1. Si–Ca–O–N glass (25.8 at.% Si, 17.2 at.% Ca, 33.7 at.% O and 23.4 at.% N): r2SCAN (remark: a learned potential made the glass) ε_s 10.298
2. amorphous Zr51Hf49 oxynitride with 34% N: r2SCAN (remark: a learned potential made the glass) ε_s 27.525
3. Si–Ge–Al–Ca–O glass (17.4 at.% Si, 7.2 at.% Ge, 6.1 at.% Al, 5.4 at.% Ca and 63.8 at.% O): r2SCAN (remark: a learned potential made the glass) ε_s 6.621
4. Hf–Lu–Zr–Ta–O glass (21.4 at.% Hf, 6.5 at.% Lu, 3.4 at.% Zr, 2.7 at.% Ta and 66 at.% O): r2SCAN (remark: a learned potential made the glass) ε_s 17.467